First-principles data

We ran DFT (r2SCAN) on Ta₃PdCu (I4mm, #107) and found that its CIE 1976 lightness is 78, its CIELAB a* is 0.00, its CIE 1976 b* coordinate is 2 and its metric chroma C*ab is 2.
We ran DFT (r2SCAN) on Y2Ni3Ga4Al (P-4m2) and found that its CIE 1976 lightness is 76, its CIELAB a* is 5, its CIE 1976 b* coordinate is 6 and its metric chroma C*ab is 8.
We ran DFT (r2SCAN) on ScZrN₂ (P4/mmm, #123) and found that its CIE 1976 lightness is 82, its CIELAB a* is 13, its CIE 1976 b* coordinate is 81 and its metric chroma C*ab is 82.
We ran DFT (r2SCAN) on TaCu₄Au₅ (P4/mmm, #123) and found that its CIE 1976 lightness is 83, its CIELAB a* is 1, its CIE 1976 b* coordinate is 7 and its metric chroma C*ab is 7.
We ran DFT (r2SCAN) on Mg₂WRh₅B₂ (P4/mbm, #127) and found that its CIE 1976 lightness is 74, its CIELAB a* is 1, its CIE 1976 b* coordinate is -3 and its metric chroma C*ab is 3.
When Y8CAs3S3 (R-3m) is calculated with DFT (r2SCAN), the CIE 1976 lightness is 56, the CIELAB a* is -5, the CIE 1976 b* coordinate is -6 and the metric chroma C*ab is 8.
We ran DFT (r2SCAN) on CaAu₂GaAl (P4/nmm, #129) and found that its CIE 1976 lightness is 83, its CIELAB a* is 1, its CIE 1976 b* coordinate is -1 and its metric chroma C*ab is 1.
When Ti₃CS (Cmcm, #63) is calculated with DFT (r2SCAN), the CIE 1976 lightness is 78, the CIELAB a* is 0.00, the CIE 1976 b* coordinate is 7 and the metric chroma C*ab is 7.